Simulation summary

r2SCAN+U, scaled to measurement run on ilmenite-type MgGeO3 (R-3) finished: Mn²⁺ luminescence energy from r2SCAN+U = 1.82 eV
DD-RSH-CAM with spin-orbit coupling run on MgNiIn₄Al₄F₃₀ (P-1, triclinic) finished: computed band gap = 8.14 eV
r2SCAN run on tetragonal Fe3B (I-4) finished: ΔHf = -0.15 eV/atom
evGW0 run on Zr₂FeNiSb₂ (I-42d, tetragonal) finished: computed band gap = 0.63 eV
r2SCAN run on Y7Ga16Sb (Cm) finished: ΔHf = -0.64 eV/atom
r2SCAN+rVV10 run on (010)-oriented Mg₃SeS₂ surface (Immm, orthorhombic) finished: surface energy per unit area = 0.77 J/m^2
r2SCAN+U run on CaCuMnO₄ (Pmc2₁, orthorhombic) finished: volume = 10.2 Å3/atom
r2SCAN run on Li₅CuSi₃O₉ (P2₁, monoclinic) finished: theoretical density = 2.99 g cm⁻³, energy above the convex hull of competing phases = 41 meV atom⁻¹, cohesive energy per atom = 5.39 eV/atom
r2SCAN+rVV10 run on NaMo2(PO4)3 (R-3c) finished: B0 = 115 GPa
r2SCAN run on Si₇B₅C₇ (Cm, monoclinic) finished: B0 = 210 GPa
r2SCAN+U run on FeAlB₂As₄O₁₆ (I-4, tetragonal) finished: theoretical density = 3.32 g cm⁻³
r2SCAN run on Hf₂Ta₁₃Hg₃ (Cmm2, orthorhombic) finished: shear elastic modulus = 54 GPa, elastic modulus = 144 GPa